We ran DFT (r2SCAN) on Au2 Sc1 (I4/mmm, No. 139) and found that its incompressibility is 132 GPa.
When Au2HfAl (Fm-3m) is calculated with r²SCAN+rVV10, the incompressibility is 164 GPa.
When fcc Ni is calculated with r²SCAN+rVV10, the incompressibility is 228 GPa. Experiment gives Ni (Fm-3m) a bulk modulus of 177.3 GPa (soft).
We ran r²SCAN+rVV10 on Al1 Zn3 (I4/mmm, No. 139) and found that its incompressibility is 92 GPa.